DFT results

RPBE//rev-vdW-DF2 predicts that atomic N on Me-amd/Ir(111) (2.5 Me-amd per nm²) (1.61 nm² cell, Me-amd: N,N'-dimethylacetamidinate) (remark: the same calculation in rev-vdW-DF2 missed its lab check on clean surfaces; the clean surface's cell may differ in width) has a change in adsorption energy from the clean surface (positive if weaker) of -0.17 eV.

optB88-vdW//rev-vdW-DF2 gives Al(CH3)2Cl adsorbed on Al-terminated RuAl(100) precovered with 2.5 (EtCp) per nm² (1.61 nm² cell) (remark: the same calculation in rev-vdW-DF2 missed its lab check on clean surfaces; the search may have missed a lower arrangement of the layer; the clean surface's cell may differ in width) a change in adsorption energy from the clean surface (positive if weaker) of 0.89 eV.